With r2SCAN, we obtain for the (110) face of ordered Mg0.25Zn0.75O (Pmn2_1) (ZnO-terminated, with ZnO, ZnO and MgO beneath) a surface formation energy of 1.19 J/m2.
With r2SCAN, we obtain for the (001) surface of SrCu9Sn4 (I4/mcm) (ending in half a plane of Sr over 2 Cu) an average surface stress (fxx + fyy)/2 (positive in tension) of 0.8 N/m.